First-principles data

orthorhombic HgAlNO (Pmma) by DFT-HSE06 → V/N 16 Å³ per atom
CaGeTe2 (Imma) by DFT-HSE06 → total energy with respect to the R-3m-ordered phase -6.947 meV atom⁻¹
orthorhombic Ni2Pd4Ge3 (Amm2), -2% (001) biaxial strain by DFT-PBEsol → V/N 14 Å³ per atom
Na4ZnBi2 (R-3m) by DFT-r2SCAN → V/N 34 Å³ per atom
orthorhombic Ru2CoAgAl6 (Amm2), under an applied pressure of 15 GPa by DFT-HSE06 → calculated energy gap 0.0 eV
monoclinic Mg2Cd2Zn3S7 (Cm) by DFT-r2SCAN → hole conductivity effective mass (directional harmonic mean) 0.526 m_e
Ba2SrRuS6 (I4/m) by DFT-PBEsol → enthalpy of formation -1.2 eV atom⁻¹
LuBi (Pm-3m) by DFT-HSE06 (remark: doubtful) → Fermi velocity averaged over the Fermi surface 5.843 10⁵ m/s
orthorhombic Ni5In2 (Cccm) by DFT-PBEsol → V/N 13 Å³ per atom
monoclinic ScHfAu4 (C2/m), +3% shear, axes [001] and [010] by DFT-r2SCAN → D(E) averaged from about 0.2 eV below to about 0.2 eV above EF 0.199 states/eV per atom, total energy per atom referenced to zero strain 5.348 meV atom⁻¹, shear stress component 3.116 GPa
GeSi2O6 (C222), -0.8% biaxial strain in the (001) plane by rigid-ion Morse (force field) → V/N 15 Å³ per atom
YRuPO (P4/nmm), -1% biaxial strain in the (001) plane by DFT-PBEsol → V/N 15 Å³ per atom